Calculated properties

HSE06 on r2SCAN geometries predicts that an O atom (bonded to 2 In and 1 Zn; 3.01 Å from the defect) at an O vacancy (charge 0; the missing O was bonded to 2 In and 1 Zn; nearest metals Zn at 1.7 Å, In at 1.8 Å, In at 2.3 Å, Ga at 3.2 Å and Ga at 3.2 Å) in InGaZnO4 quenched into the amorphous state at 270 K ps⁻¹ (remark: such values missed their lab check; a learned potential made the glass) has a ¹⁷O quadrupolar coupling constant C_Q of 6.35 MHz.